Simulation summary

| Crystal | Symmetry | Theory | Result |
|---|---|---|---|
| C22H28N6O8Zn | P-1, #2 | r2SCAN+rVV10 | N 2p electron count per atom (filled states) 3.4; mean energy of the filled nitrogen 2p states measured from the valence band edge -4.52 eV; H 1s electron count per atom (filled states) 0.6; mean energy of the filled hydrogen 1s states measured from the valence band edge -5.88 eV; Zn 3d electron count per atom (filled states) 10; mean energy of the filled zinc 3d states measured from the valence band edge -3.93 eV |
| Ba2NdRuO6 | C2/m | r²SCAN | O 2p electron count per atom (filled states) 5.0; mean energy of the filled oxygen 2p states measured from the valence band edge -2.41 eV |
| La2Pd4AuZn3 | P-4m2, #115 | r²SCAN | La 5d electron count per atom (filled states) 2.1; centroid of the occupied La 5d PDOS (E_F = 0) -2.60 eV; La 4f electron count per atom (filled states) 0.2; centroid of the occupied La 4f PDOS (E_F = 0) -2.09 eV; Pd 4d electron count per atom (filled states) 9.4; centroid of the occupied Pd 4d PDOS (E_F = 0) -3.13 eV |
| Hf3VRh2 | P4/mmm, #123 | r²SCAN | Hf 5d electron count per atom (filled states) 3.0; centroid of the occupied Hf 5d PDOS (E_F = 0) -2.73 eV; V 3d electron count per atom (filled states) 3.9; centroid of the occupied V 3d PDOS (E_F = 0) -1.67 eV; Rh 4d electron count per atom (filled states) 8.3; centroid of the occupied Rh 4d PDOS (E_F = 0) -3.40 eV |
| Rb3Ta2AsS11 | Cc, #9 | r2SCAN+rVV10 | Rb 4p electron count per atom (filled states) 6.0; mean energy of the filled rubidium 4p states measured from the valence band edge -10.12 eV; Ta 5d electron count per atom (filled states) 3.7; As 4s electron count per atom (filled states) 1.7; mean energy of the filled arsenic 4s states measured from the valence band edge -10.49 eV; As 4p electron count per atom (filled states) 2.8 |
| Cu4Au | C2/m, #12 | r²SCAN | Cu 3d electron count per atom (filled states) 9.8; centroid of the occupied Cu 3d PDOS (E_F = 0) -2.83 eV; Au 5d electron count per atom (filled states) 9.7; centroid of the occupied Au 5d PDOS (E_F = 0) -5.19 eV |
| LiHF | Fmmm, #69 | r2SCAN+rVV10 | H 1s electron count per atom (filled states) 1.0; mean energy of the filled hydrogen 1s states measured from the valence band edge -3.25 eV; F 2p electron count per atom (filled states) 5.8; mean energy of the filled fluorine 2p states measured from the valence band edge -1.02 eV |
| BaPbHgO2I2 | Cm, #8 | r2SCAN+rVV10 | Hg 5d electron count per atom (filled states) 9.7; mean energy of the filled mercury 5d states measured from the valence band edge -5.94 eV; O 2p electron count per atom (filled states) 5.1; mean energy of the filled oxygen 2p states measured from the valence band edge -2.26 eV; I 5p electron count per atom (filled states) 5.6; mean energy of the filled iodine 5p states measured from the valence band edge -1.30 eV |